Computed values

r2SCAN+rVV10 gives the (100) surface of CrRu2 in C2/m (9.3 Å film) an E_vac − EF of 4.5 eV. HSE06 gives a (100)-oriented surface of orthorhombic perovskite NaO3Os (10.7-Å-thick slab) (remark: doubtful: it includes the strain energy of another functional's geometry) a surface energy σ of 0.9 J/m². MS-PBEl gives C substituting for N (next to 6 Nb) in TiNb2N3 in P-6m2 (1 in 12) (remark: doubtful: it includes the strain energy of another functional's geometry) a substitution energy E_sub of 1.8 eV. HSE06 predicts that a (10-10)-oriented surface of CoFe2 in P-3m1 (10.3-Å-thick slab) has an E_vac − EF of 4.3 eV. HSE06 predicts that N at the C position (N(C)) (site 4 of 8) in C8Si7Ti in P3m1 (doped with 4.17% nitrogen) (remark: doubtful: the moment doesn't fit the electron count, so bands are partly filled on this k-mesh) has a theoretical widest band gap in the vicinity of the Fermi level of 1.518 eV, a theoretical gap between the highest occupied and lowest unoccupied levels of 0.000 eV, a total magnetic moment per cell of 0.556 μB and a max. atomic spin moment ms of 0.056 μB. r2SCAN gives Bi substituting for Te (4-fold site) in Tl2SnTe5 in Fmmm (1 in 20) an a of 12.02 Å, a lattice constant b of 12.11 Å, a cell length c of 15.33 Å, a ⟨d⟩ from the doped site to its 4 NNs of 3.086 Å and a lattice volume change on a per-atom basis of 0.381 %. optB88-vdW gives a (001)-oriented surface of Ni2Pt in Cmcm (9.2-Å-thick slab) an E_vac − EF of 5.0 eV. TASK gives CeCuOTe in P4/nmm a theoretical band gap of 0.0 eV. PBEsol gives a neutral vacant vanadium site (Va(V)) in CaGa4V2 in I4/mmm (28 atoms per supercell) (remark: doubtful) a degree of spin polarisation around EF of -0.69 %, a total magnetic moment per cell of 3.683 μB and a max. atomic spin moment ms of 1.598 μB. HSE06 gives a (11-20)-oriented surface of AuPd2Pt in C2/m (4.2-Å-thick slab) an E_vac − EF of 4.9 eV. r2SCAN+D3(BJ) gives In2GaP2Sb in Imm2 a hole effective mass mh* harmonically averaged over directions of 0.131 m0. r2SCAN+SOC predicts that Sc4Zr in C2/m has a density of states N(E) averaged over approximately EF ± 0.4 eV of 1.479 states/eV per atom.